DFT results

| Crystal | Symmetry | Case | Functional | Chain–chain binding energy from HSE06 with many-body dispersion (MBD-FI) [meV/Å] |
|---|---|---|---|---|
| antimony trisulfide | Pnma, No. 62 | scheme: MBD-FI, parts: chains | HSE06+MBD-FI (on r²SCAN+D3's structures) | 354 |
| NbI2Br2 | Immm | scheme: MBD-FI, parts: chains | HSE06+MBD-FI (on r²SCAN+D3's structures) | 136 |